AgZnGaAs2 (P2/m, #10); PET-MAD-S 1.6 (machine-learned potential); average volume per atom: 19.7 A^3/atom
wurtzite GaN, +4.5% (0001) biaxial strain; PBE; strain energy: 52.83 meV per atom; average of the two in-plane principal stresses (tension taken as positive): 14.79 GPa
V4HfCN4 (R3m, #160); GFN1-xTB (tight binding) (remark: doubtful: it relaxed to a cell whose proportions differ from the given one's by over 8%); average volume per atom: 8.7 A^3/atom
In2GaAl3P6 (Cm, #8), uniaxial strain ∥ [010]: +1%; HSE06@PBE; theoretical electronic band gap: 2.18 eV
Ti2SiGe (Pmma, #51), +4.5% (100) biaxial strain; PBEsol; average volume per atom: 17.7 A^3/atom
Al3PSb2 (I-4m2, #119); r²SCAN (remark: doubtful: it includes the strain energy of another functional's geometry); enthalpy of formation: -0.35 eV atom⁻¹
Ni3Cu3Al2 (P-4m2, #115); PET-OMat-S (machine-learned potential); enthalpy of formation: -0.35 eV atom⁻¹
PdCoNi2 (F-43m, #216); PBEsol; enthalpy of formation: 0.17 eV atom⁻¹
Ni (Fm-3m); PET-OMat-S (machine-learned potential); incompressibility: 207 GPa; vs experimental value: bulk modulus = 183 GPa (polycrystal, 293 K)
IrAl2 (Fm-3m, #225); WC; average volume per atom: 16.8 A^3/atom
TiPtSi2 (Pmma, #51); PBE; electronic density of states near the Fermi level (within about 0.4 eV): 0.546 states/eV per atom
rammelsbergite (NiAs2) (Pnnm, #58), +1.6% (001) biaxial strain; PBEsol; electronic density of states near the Fermi level (within about 0.2 eV): 0.414 states/eV per atom; strain energy: 4.956 meV per atom; average of the two in-plane principal stresses (tension taken as positive): 3.095 GPa